DFT results

## ScSnTe in P4/nmm, +1% biaxial strain in the (001) plane
TM results
calculated band gap Eg: 0.00 eV

## HfZrN2 in P63/mmc
rSCAN results
density of states within about 0.2 eV of the Fermi energy: 0.066 states/eV per atom

## InAl3P3Sb in Pmm2
PET-OMAD-S (machine-learned potential) results
lowest optical phonon frequency at Γ (imaginary shown as negative): 61.73 1/cm

## Zr4SeS in C2/m
DFT-PBEsol results
formation energy from the elements: -1.04 eV atom⁻¹

## Mn2CoSn in F-43m, -1% biaxial strain in the (111) plane
MS-PBEl results
density of states within about 0.2 eV of the Fermi energy: 0.682 states/eV per atom
average electron speed at the Fermi level: 3.263 10⁵ m/s
ΔE vs. the undeformed cell: 2.429 meV atom⁻¹
mean biaxial stress (tension positive): -2.108 GPa

## Sb2Al2PAs3 in R3m
SevenNet-0 (machine-learned potential) results
atomic volume: 27.8 Å3/atom

## Ti4C2AsSe in P-6m2
DFT-PBEsol results
calculated band gap Eg: 0.00 eV

## GaAl3Sb3As in Pmm2, +0.75% biaxial strain in the (100) plane
SevenNet-l3i5 (machine-learned potential) results
lowest optical phonon frequency at Γ (imaginary shown as negative): 57.27 1/cm